r²SCAN+U run on CrTiO5 in Pnma finished: shear modulus = 31 GPa, Young's modulus = 74 GPa
DFT-r2SCAN run on Ti16N19 in Pmm2, no spin finished: energy of formation = -1.71 eV per atom
DFT-r2SCAN run on Hf6 N9 Ra2 in P-31m finished: energy of formation = -1.67 eV per atom
DFT-r2SCAN run on (221) Heusler Ni₂MnIn surface finished: work function = 4.20 eV
r²SCAN+rVV10 run on (110) half-Heusler ScRhTe surface finished: semilocal ionisation energy = 3.66 eV, semilocal electron affinity = 2.80 eV
r²SCAN+rVV10 run on Ag3 Li5 O12 Sn4 in C2/m finished: shear modulus = 36 GPa, Young's modulus = 97 GPa
DFT-r2SCAN run on (0001) Ag1 Hf1 Se6 Ti2 surface in P-31m finished: work function = 4.11 eV
DFT-r2SCAN run on (011) Bi2 Ni1 Tb5 surface in Pnma finished: surface energy = 0.84 J/m²
DFT-r2SCAN run on Ge1 Hf2 O6 in I4₁/a finished: density = 9.11 g/cm³, energy above competing phases = 22 meV/atom, cohesive energy = 6.87 eV/atom
DFT-r2SCAN run on Na2 O13 Si6 in P2₁/c finished: bulk modulus = 47 GPa
DFT-r2SCAN run on (001) As1 Zr3 surface in P4/nmm finished: work function = 4.70 eV
DFT-r2SCAN run on C1 La47 Mg1 Ni15 in Cm finished: volume = 30.1 Å³ per atom
DFT-r2SCAN run on Bi1 Na2 Sb1 Se4 in P2/m finished: calculated band gap = 1.08 eV
DFT-r2SCAN run on Ge1 La1 Mg1 in P4/nmm finished: density = 5.26 g/cm³, cohesive energy = 3.89 eV/atom, states at Fermi level = 0.301 per eV per atom
DFT-r2SCAN run on K2(NO2)(NO3) in Pmc21, (010) surface finished: surface energy = 0.23 J/m²
r²SCAN+rVV10 run on LiMg2AlTe4 in Pmn21 finished: volume = 31.6 Å³ per atom